DFT results

Compound & Space group & System & Functional & Remark & Result \\
\hline
the intermediate in the aqueous oxidation of the Si-Si bond of Si(GeH3)(SiH3)(OH)-SiH3 (a cluster model of SiGe) by H2O2 & - & 3 further explicit waters, etchant at 1 mol/L, multistep oxidation; at this point: adduct & B3LYP-D4/C-PCM & - & Si-Si distance (bond to the leaving group) 2.359 Å \\
monoclinic ZrO$_2$ & P2$_1$/c & C$_{O}$-C$_{O}$, charge -2, at a 4-fold site of O and a 3-fold site of O, C1 symmetry, local vibrational mode: the only one, mainly a stretch of C-C & HSE06 at r2SCAN's lattice & its lab check passed, but had no case like this & harmonic wavenumber 1018 cm-1 \\
electron-impact ion-pair formation from gas-phase ICN giving N⁺ and CI⁻ & - & parent molecule: cyanogen iodide & B2GP-PLYP-D3(BJ)//ωB97X-D3(BJ) & not checked against measurements & thermochemical threshold energy at 0 K 21.10 eV \\
low-density amorphous InGaZnO$_4$ (5.53 g/cm³) & - & O atom (neighbours Ga at 1.91 Å (which has 4 O), Zn at 1.91 Å (4 O), In at 2.05 Å (3 O); 2.42 Å from the defect) at an O vacancy holding one H (charge 0; as H on metal; the missing O was bonded to 3 In and 1 Ga; nearest metals Ga at 1.9 Å, In at 2.3 Å, In at 2.5 Å, In at 2.8 Å and In at 2.9 Å) & LAK on r2SCAN geometries & a learned potential made the glass; this form is never the stable one in HSE06 & net s spin on the atom (in its PAW sphere) 0.004 electrons; net p spin on the atom (in its PAW sphere) 0.071 electrons \\
reaction N(CH3)2* + NH3* → HN(CH3)2* + NH2* on Mo/N-terminated β-Mo2N(001) & - & - & harmonic transition-state theory on rev-vdW-DF2 & this method missed its lab check on barriers; the program warned about an electronic state & log10 of the forward rate constant in s⁻¹ (200 °C, per site at unit coverages) 11.6; log10 of the forward rate constant in s⁻¹ (300 °C, per site at unit coverages) 11.7; log10 of the forward rate constant in s⁻¹ (400 °C, per site at unit coverages) 11.7 \\
reaction MoCl$_6$(g) + e⁻ → MoCl$_5$⁺(g) + Cl⁻(g) + e⁻ & - & - & ωB97M-V//ωB97X-D3(BJ) & not checked against measurements & thermochemical threshold energy at 0 K 6.80 eV \\
amorphous In-Ga-Zn oxide (In:Ga:Zn = 1:3:2) & - & O atom (neighbours Zn at 1.94 Å (which has 4 O), In at 2.07 Å (5 O), Zn at 2.07 Å (5 O), In at 2.12 Å (5 O); 2.98 Å from the defect) at an O vacancy (charge +1; the missing O was bonded to 1 In and 2 Zn; nearest metals In at 2.0 Å, Zn at 2.0 Å, Zn at 2.5 Å, In at 3.4 Å and In at 3.4 Å) & r2SCAN & a learned potential made the glass; this form is never the stable one in HSE06 & net s spin on the atom (in its PAW sphere) 0.006 electrons; net p spin on the atom (in its PAW sphere) 0.052 electrons \\
hydroxylated α-Al$_2$O$_3$ substrate, (0001) face, bridging OH site density 15.3 nm⁻² & - & reaction O-H* + O-Hf(OH)3* → (O)2Hf(OH)2* + H2O (condensation; following O-H* + HfCl4 → O-HfCl3* + HCl and then O-HfCl3* + H2O → O-HfCl2(OH)* + HCl and then O-HfCl2(OH)* + H2O → O-HfCl(OH)2* + HCl and then O-HfCl(OH)2* + H2O → O-Hf(OH)3* + HCl; the grafted Hf is bonded to one O and two OH of the surface), 1.37 nm² cell & transition-state theory on RPBE//r2SCAN+rVV10 & not checked against measurements; the products lie above the transition state & log10 of the rate constant of crossing the barrier in s⁻¹ (100 °C) 5.8; log10 of the rate constant of crossing the barrier in s⁻¹ (200 °C) 7.3; log10 of the rate constant of crossing the barrier in s⁻¹ (300 °C) 8.3; log10 of the rate constant of crossing the barrier in s⁻¹ (400 °C) 9.0 \\
rock-salt GaN co-doped with 16.7 at.% Zn and 16.7 at.% Zr (cation basis) & - & stress-free, one quasi-random Ga32Zn8Zr8N48 cell & LDA & not checked against measurements & lattice constant a 4.279 Å \\
bare C54-TiSi2(001) & - & surface Si atom (bonded to 2 Si and 4 Ti, and to C of the adsorbate; 0.1 Å above the adsorbate-free surface's top heavy atom; one of 2 alike) beside intact adsorbed hexafluorobutadiene, coverage 0.64 per nm² & r2SCAN ΔSCF on r2SCAN+rVV10 geometries & its lab check passed, but had no case like this; the thin slab distorts; the surface is metastable, as it has a lower form; at best metastable, as a reacted form is lower & core-level Si 2p3/2 binding energy (from the Fermi level, calibrated to one measured line) 99.45 eV; core-level Si 2p3/2 binding-energy shift (relative to the substrate's own line) 0.47 eV; initial-state part of the Si 2p3/2 shift (relative to the substrate's own line) 0.43 eV; final-state (screening) part of the Si 2p3/2 shift (relative to the substrate's own line) 0.04 eV \\
Ge(111):H with one H bonded to each outermost Ge & - & reaction Ge-H* + SiMe3(NMe2) → Ge-SiMe3* + HNMe2 (ligand exchange on a hydrogen-ended surface), 1.25 nm² cell & r2SCAN+rVV10 & - & zero-point correction to the activation barrier (from the adsorbed state) 0.12 eV; zero-point correction to the transition-state energy (relative to the separated reactants) 0.12 eV; zero-point correction to the adsorption energy before reaction 0.00 eV; zero-point correction to the reaction energy (from the separated reactants to the separated products) 0.12 eV \\
sublimation 2 Cu(O2CtBu)(s) → Cu2C10H18O4(g) & - & chain structure, space group P-1, 10 formula units per primitive cell & PBE0-D4//rev-vdW-DF2 & the same calculation in rev-vdW-DF2 missed its lab check on differences between like compounds & static sublimation energy (no vibrations) 136.4 kJ/mol; sublimation enthalpy at 298 K (estimated as the static energy minus 2RT) 131.4 kJ/mol \\
bare TiN(100) slab & - & pyrrole adsorbed, 1.16 nm² cell & r2SCAN+rVV10 & - & shortest distance from the molecule's C to the surface's Ti 2.96 Å; net Bader charge of the adsorbed molecule 0.00 e \\
amorphous phase of In-Ga-Zn-O with 3:1:1 cation stoichiometry & - & Ga atom (neighbours O at 1.79, 1.82, 1.83 and 1.90 Å; nearest metal Zn at 3.16 Å), defect-free, quenched sample 4 & r2SCAN & not checked against measurements; a learned potential made the glass & initial-state Ga 1s binding-energy shift (relative to its element's mean in the defect-free film) -0.19 eV \\
Zr$_3$Al & Pm-3m & - & TASK & not checked against measurements & Fermi surface area summed over both spins 21.1 Å⁻²; mean Fermi velocity 4.41 ×10⁵ m/s; density of states at the Fermi level 0.642 states/(eV atom) \\
(0001) surface of β-Si$_3$N$_4$ with NH$_2$ and NH coverages of 6.0 and 6.0 nm⁻² & - & Cl atom (bonded to Hf; accepting an H bond from N; one of 3 alike) of intact adsorbed HfCl4, coverage 0.67 per nm² & r2SCAN ΔSCF on r2SCAN+rVV10 geometries & its lab check passed, but had no case like this & core-level Cl 2p3/2 binding energy (from the vacuum level of the adsorbate-free surface, calibrated to one measured line) 203.51 eV \\
single oxygen vacancy flanked by 2 N that substitute for 2 O, near the interface of amorphous Al$_2$O$_3$ on amorphous InGaZnO$_4$ & - & 0.6 Å into the amorphous Al2O3 from interface 1 & TASK & one site in one model; a nearby site is lower; a lower state of another sort isn't counted; the defect moves or rebonds away from this site; includes a wider rearrangement of the stack; the same calculation in HSE06 missed its lab check & transition level above valence band of amorphous InGaZnO4 (+4/+1) 0.90 eV; transition level above valence band of amorphous InGaZnO4 (+4/0) 0.83 eV \\
SiH2Br adsorbed on Si-terminated tetragonal MoSi2(112) & - & - & r2SCAN+rVV10//rev-vdW-DF2 & the same calculation in rev-vdW-DF2 missed its lab check; some starts fell apart, so it may be short-lived & formation energy (against SiH4(g), HBr(g) and H2(g)) -1.81 eV \\
gas-phase dissociative ionization e⁻ + AsEt3 → AsEt2 + C2H5⁺ + 2 e⁻ & - & - & PBE0-D3(BJ)//ωB97X-D3(BJ) & not checked against measurements & thermochemical threshold energy at 0 K 10.72 eV \\
AlH$_2$F* → AlHF* + H* on the Al-terminated Al$_3$Ti(110) surface & - & - & rev-vdW-DF2 & this method puts whole depositions too far uphill & reaction energy (each species adsorbed separately) 0.03 eV \\
TiAl & P4/mmm & slip by 1/2[1-10] on (111) & RPBE on r2SCAN geometries & not checked against measurements & unstable stacking fault energy (relaxed only along the normal) 843 mJ/m² \\
non-crystalline Ta$_2$O$_5$ with 4.7 surface OH groups per square nanometer & - & HfCl4 adsorbed on a full inhibitor layer of butanethiol (bound by BuSH + OH* → C4H9S* + H2O; 3.1 per nm²), less one molecule per cell,, 1.27 nm² cell, gas at 10 Pa & transition-state theory on rev-vdW-DF2//r2SCAN+rVV10 & not checked against measurements; one patch of a glass that a learned potential made; the slab has a lower form; with estimated vibrations & log10 of the equilibrium fractional coverage by the intact molecule, ignoring reactions (250 °C) 0.0 \\
gas-phase dissociation GeH3(iPr) → GeH3 + iPr & - & - & r2SCAN-D4//ωB97X-D3(BJ) & not checked against measurements & bond dissociation energy at 0 K 2.72 eV \\
low quartz (SiO$_2$) & - & Nb$_{Si}$, charge 0, spin 1/2, about C2 symmetry, nucleus: Nb with 4 O at 1.89 to 1.90 Å, part of the defect and with the most spin & DD-PBE0 on HSE06 geometries & not checked against measurements & quadrupole coupling eQVzz/h of ⁹³Nb -45.0 MHz \\